{"formula": "rhombohedral Li3BiS3", "sg": "R-3", "xc": "DFT (r2SCAN)", "field gradient Vzz (Li) [×10²¹ V/m²]": -0.032, "field gradient's asymmetry (Li)": 0.71, "quadrupole coupling size (Li) [MHz]": 0.031, "highest NQR line (Li) [MHz]": 0.017, "field gradient Vzz (Bi) [×10²¹ V/m²]": -2.19, "field gradient's asymmetry (Bi)": 0.00}
{"formula": "orthorhombic ScGaGe", "sg": "Cmcm", "xc": "DFT (r2SCAN)", "field gradient Vzz (Sc) [×10²¹ V/m²]": 0.68, "field gradient's asymmetry (Sc)": 0.20, "quadrupole coupling size (Sc) [MHz]": 3.59, "highest NQR line (Sc) [MHz]": 0.767, "field gradient Vzz (Ga) [×10²¹ V/m²]": -1.31, "field gradient's asymmetry (Ga)": 0.51}
{"formula": "orthorhombic MgZn14Ga", "sg": "Amm2", "xc": "DFT (r2SCAN)", "field gradient Vzz (Mg) [×10²¹ V/m²]": 1.86, "field gradient's asymmetry (Mg)": 0.00, "quadrupole coupling size (Mg) [MHz]": 8.94, "highest NQR line (Mg) [MHz]": 2.68, "field gradient Vzz (Ga) [×10²¹ V/m²]": 8.19, "field gradient's asymmetry (Ga)": 0.73}
{"formula": "CuBe2GaTe4", "sg": "I-42m", "xc": "r2SCAN+rVV10", "field gradient Vzz (Te) [×10²¹ V/m²]": 21.0, "field gradient's asymmetry (Te)": 0.71}
{"formula": "monoclinic BiPdIn2S6", "sg": "P2_1/m", "xc": "r2SCAN+rVV10", "field gradient Vzz (Bi) [×10²¹ V/m²]": -25.7, "field gradient's asymmetry (Bi)": 0.43, "quadrupole coupling size (Bi) [MHz]": 262, "highest NQR line (Bi) [MHz]": 43.0}
{"formula": "rhombohedral YNb2Fe9", "sg": "R-3m", "xc": "DFT (r2SCAN)", "field gradient Vzz (Y) [×10²¹ V/m²]": 4.34, "field gradient's asymmetry (Y)": 0.00, "field gradient Vzz (Nb) [×10²¹ V/m²]": 1.17, "field gradient's asymmetry (Nb)": 0.00, "quadrupole coupling size (Nb) [MHz]": 9.07, "highest NQR line (Nb) [MHz]": 1.51}
{"formula": "YbC6", "sg": "P63/mmc", "xc": "DFT (r2SCAN)", "field gradient Vzz (C) [×10²¹ V/m²]": 0.32, "field gradient's asymmetry (C)": 0.23}
{"formula": "triclinic Y3MgCo", "sg": "P-1", "xc": "DFT (r2SCAN)", "field gradient Vzz (Mg) [×10²¹ V/m²]": 0.47, "field gradient's asymmetry (Mg)": 0.71, "quadrupole coupling size (Mg) [MHz]": 2.26, "highest NQR line (Mg) [MHz]": 0.628, "field gradient Vzz (Co) [×10²¹ V/m²]": -1.72, "field gradient's asymmetry (Co)": 0.56}
{"formula": "monoclinic Rb2WCl4F2", "sg": "C2/m", "xc": "r2SCAN+U+rVV10", "field gradient Vzz (Rb) [×10²¹ V/m²]": 2.43, "field gradient's asymmetry (Rb)": 0.92, "quadrupole coupling size (Rb) [MHz]": 7.85, "highest NQR line (Rb) [MHz]": 4.45, "field gradient Vzz (W) [×10²¹ V/m²]": 33.8, "field gradient's asymmetry (W)": 0.24}
{"formula": "C3H7NO2S", "sg": "P212121", "xc": "r2SCAN+rVV10", "field gradient Vzz (N) [×10²¹ V/m²]": 2.67, "field gradient's asymmetry (N)": 0.54, "quadrupole coupling size (N) [MHz]": 1.32, "highest NQR line (N) [MHz]": 1.17, "field gradient Vzz (S) [×10²¹ V/m²]": -22.6, "field gradient's asymmetry (S)": 0.72}
{"formula": "BaFe2O(BO3)2", "sg": "R32", "xc": "r2SCAN+U", "field gradient Vzz (B) [×10²¹ V/m²]": 2.63, "field gradient's asymmetry (B)": 0.00, "quadrupole coupling size (B) [MHz]": 2.58, "highest NQR line (B) [MHz]": 1.29}
{"formula": "cubic HfS2", "sg": "Fd-3m", "xc": "DFT (r2SCAN)", "field gradient Vzz (Hf) [×10²¹ V/m²]": -1.31, "field gradient's asymmetry (Hf)": 0.00, "quadrupole coupling size (Hf) [MHz]": 107, "highest NQR line (Hf) [MHz]": 22.9, "field gradient Vzz (S) [×10²¹ V/m²]": -1.45, "field gradient's asymmetry (S)": 0.00}
{"formula": "cubic PdHfF6", "sg": "Fm-3m", "xc": "DFT (r2SCAN)", "field gradient Vzz (Pd) [×10²¹ V/m²]": 0.00, "field gradient Vzz (Hf) [×10²¹ V/m²]": -0.053, "field gradient's asymmetry (Hf)": 0.00, "quadrupole coupling size (Hf) [MHz]": 4.35, "highest NQR line (Hf) [MHz]": 0.933, "field gradient Vzz (F) [×10²¹ V/m²]": 9.54}
{"formula": "orthorhombic ZrFeZn", "sg": "Imma", "xc": "DFT (r2SCAN)", "field gradient Vzz (Zn) [×10²¹ V/m²]": -3.06, "field gradient's asymmetry (Zn)": 0.85, "quadrupole coupling size (Zn) [MHz]": 9.01, "highest NQR line (Zn) [MHz]": 2.44}
{"formula": "tetragonal LaPdZnGe2", "sg": "I-4m2", "xc": "DFT (r2SCAN)", "field gradient Vzz (Ge) [×10²¹ V/m²]": 7.21, "field gradient's asymmetry (Ge)": 0.41, "quadrupole coupling size (Ge) [MHz]": 34.2, "highest NQR line (Ge) [MHz]": 5.62}
{"formula": "orthorhombic Y2Co2Al", "sg": "Immm", "xc": "DFT (r2SCAN)", "field gradient Vzz (Al) [×10²¹ V/m²]": 2.52, "field gradient's asymmetry (Al)": 0.47, "quadrupole coupling size (Al) [MHz]": 8.94, "highest NQR line (Al) [MHz]": 2.58}